Calculated properties

At the r2SCAN level, LaRhGa6 (space group P4/mmm) shows a reflectance (λ = 450 nm) of 53 %, a reflectance (λ = 550 nm) of 54 %, a reflectance (λ = 633 nm) of 58 % and a reflectance (λ = 650 nm) of 58 %.
According to r2SCAN, La3Ag2Al9 (space group Immm) has a reflectance (λ = 450 nm) of 59 %, a reflectance (λ = 550 nm) of 61 %, a reflectance (λ = 633 nm) of 61 % and a reflectance (λ = 650 nm) of 61 %.
At the r2SCAN level, TiRh4Zn2Sn (space group P4/mmm) shows a reflectance (λ = 450 nm) of 53 %, a reflectance (λ = 550 nm) of 52 %, a reflectance (λ = 633 nm) of 52 % and a reflectance (λ = 650 nm) of 52 %.
According to r²SCAN+rVV10, La4Rh2I (space group R-3m) has a reflectance (λ = 450 nm) of 40 %, a reflectance (λ = 550 nm) of 39 %, a reflectance (λ = 633 nm) of 38 % and a reflectance (λ = 650 nm) of 39 %.
At the r2SCAN level, Sr2Au4InSi3 (space group P-4m2) shows a reflectance (λ = 450 nm) of 46 %, a reflectance (λ = 550 nm) of 52 %, a reflectance (λ = 633 nm) of 53 % and a reflectance (λ = 650 nm) of 53 %.
According to r2SCAN, Pd3Pt2 (space group I4/mmm) has a reflectance (λ = 450 nm) of 68 %, a reflectance (λ = 550 nm) of 73 %, a reflectance (λ = 633 nm) of 77 % and a reflectance (λ = 650 nm) of 77 %.
At the r2SCAN level, LaScPt2Sn2 (space group P-3m1) shows a reflectance (λ = 450 nm) of 44 %, a reflectance (λ = 550 nm) of 45 %, a reflectance (λ = 633 nm) of 45 % and a reflectance (λ = 650 nm) of 44 %.
At the r²SCAN+U level, rhombohedral PrNiO3 shows a reflectance (λ = 450 nm) of 13 %, a reflectance (λ = 550 nm) of 15 %, a reflectance (λ = 633 nm) of 21 % and a reflectance (λ = 650 nm) of 22 %.
According to r2SCAN, Mg2Ag2Zn5Al (space group P4/mbm) has a reflectance (λ = 450 nm) of 80 %, a reflectance (λ = 550 nm) of 79 %, a reflectance (λ = 633 nm) of 80 % and a reflectance (λ = 650 nm) of 80 %.
According to r2SCAN, YScP (space group I4/mmm) has a reflectance (λ = 450 nm) of 34 %, a reflectance (λ = 550 nm) of 34 %, a reflectance (λ = 633 nm) of 38 % and a reflectance (λ = 650 nm) of 38 %.
According to r2SCAN, Ti6TaMo2 (space group C2/m) has a reflectance (λ = 450 nm) of 51 %, a reflectance (λ = 550 nm) of 53 %, a reflectance (λ = 633 nm) of 57 % and a reflectance (λ = 650 nm) of 57 %.
According to r2SCAN, Mn2NbGa (space group Fm-3m) has a reflectance (λ = 450 nm) of 50 %, a reflectance (λ = 550 nm) of 47 %, a reflectance (λ = 633 nm) of 55 % and a reflectance (λ = 650 nm) of 57 %.
At the r2SCAN level, CaPdGa11 (space group C2/m) shows a reflectance (λ = 450 nm) of 79 %, a reflectance (λ = 550 nm) of 78 %, a reflectance (λ = 633 nm) of 79 % and a reflectance (λ = 650 nm) of 79 %.
At the r2SCAN level, Zr4NiPd (space group P4/mcc) shows a reflectance (λ = 450 nm) of 53 %, a reflectance (λ = 550 nm) of 59 %, a reflectance (λ = 633 nm) of 64 % and a reflectance (λ = 650 nm) of 64 %.
At the r2SCAN level, Pd6Ag2BP (space group R-3) shows a reflectance (λ = 450 nm) of 53 %, a reflectance (λ = 550 nm) of 52 %, a reflectance (λ = 633 nm) of 54 % and a reflectance (λ = 650 nm) of 54 %.
According to r2SCAN, CrMnFeAl (space group R3m) has a reflectance (λ = 450 nm) of 52 %, a reflectance (λ = 550 nm) of 58 %, a reflectance (λ = 633 nm) of 55 % and a reflectance (λ = 650 nm) of 54 %.
According to r²SCAN+rVV10, Sn3Bi (space group Fm-3m) has a reflectance (λ = 450 nm) of 87 %, a reflectance (λ = 550 nm) of 81 %, a reflectance (λ = 633 nm) of 81 % and a reflectance (λ = 650 nm) of 82 %.
At the r²SCAN+rVV10 level, La4SnAs2Te (space group P2/m) shows a reflectance (λ = 450 nm) of 34 %, a reflectance (λ = 550 nm) of 34 %, a reflectance (λ = 633 nm) of 32 % and a reflectance (λ = 650 nm) of 32 %.
At the r2SCAN level, WMoB2 (space group Amm2) shows a reflectance (λ = 450 nm) of 56 %, a reflectance (λ = 550 nm) of 58 %, a reflectance (λ = 633 nm) of 66 % and a reflectance (λ = 650 nm) of 68 %.
According to r2SCAN, Zr3Pd2ZnAl3 (space group P-62m) has a reflectance (λ = 450 nm) of 56 %, a reflectance (λ = 550 nm) of 55 %, a reflectance (λ = 633 nm) of 59 % and a reflectance (λ = 650 nm) of 60 %.
According to r2SCAN, RhAs (space group Pnma) has a reflectance (λ = 450 nm) of 49 %, a reflectance (λ = 550 nm) of 52 %, a reflectance (λ = 633 nm) of 51 % and a reflectance (λ = 650 nm) of 51 %.
According to r2SCAN, La2ScRh3As4 (space group P-4m2) has a reflectance (λ = 450 nm) of 42 %, a reflectance (λ = 550 nm) of 41 %, a reflectance (λ = 633 nm) of 40 % and a reflectance (λ = 650 nm) of 41 %.
At the r2SCAN level, Sc5Mg2Ni2Pd (space group P4/mbm) shows a reflectance (λ = 450 nm) of 52 %, a reflectance (λ = 550 nm) of 50 %, a reflectance (λ = 633 nm) of 57 % and a reflectance (λ = 650 nm) of 59 %.
According to r2SCAN, YZr3 (space group Pmmn) has a reflectance (λ = 450 nm) of 60 %, a reflectance (λ = 550 nm) of 60 %, a reflectance (λ = 633 nm) of 60 % and a reflectance (λ = 650 nm) of 60 %.
At the r2SCAN level, ZrAg3In (space group Cmcm) shows a reflectance (λ = 450 nm) of 46 %, a reflectance (λ = 550 nm) of 51 %, a reflectance (λ = 633 nm) of 52 % and a reflectance (λ = 650 nm) of 52 %.
According to r2SCAN, ThCr2Si2-type SrCo2Si2 has a reflectance (λ = 450 nm) of 40 %, a reflectance (λ = 550 nm) of 45 %, a reflectance (λ = 633 nm) of 43 % and a reflectance (λ = 650 nm) of 43 %.
At the r2SCAN level, NiIrPt2 (space group Cmmm) shows a reflectance (λ = 450 nm) of 69 %, a reflectance (λ = 550 nm) of 73 %, a reflectance (λ = 633 nm) of 75 % and a reflectance (λ = 650 nm) of 75 %.
At the r2SCAN level, Y2AuB2 (space group Cmmm) shows a reflectance (λ = 450 nm) of 38 %, a reflectance (λ = 550 nm) of 38 %, a reflectance (λ = 633 nm) of 48 % and a reflectance (λ = 650 nm) of 51 %.
According to r2SCAN, V2W3Mo2 (space group C2/m) has a reflectance (λ = 450 nm) of 56 %, a reflectance (λ = 550 nm) of 56 %, a reflectance (λ = 633 nm) of 58 % and a reflectance (λ = 650 nm) of 59 %.
According to r2SCAN, Y3SnS2 (space group Immm) has a reflectance (λ = 450 nm) of 37 %, a reflectance (λ = 550 nm) of 34 %, a reflectance (λ = 633 nm) of 34 % and a reflectance (λ = 650 nm) of 34 %.
At the r2SCAN level, Pd7Bi3 (space group C2/m) shows a reflectance (λ = 450 nm) of 60 %, a reflectance (λ = 550 nm) of 61 %, a reflectance (λ = 633 nm) of 63 % and a reflectance (λ = 650 nm) of 63 %.
At the r2SCAN level, Cr4GaC2As (space group P-6m2) shows a reflectance (λ = 450 nm) of 47 %, a reflectance (λ = 550 nm) of 51 %, a reflectance (λ = 633 nm) of 55 % and a reflectance (λ = 650 nm) of 54 %.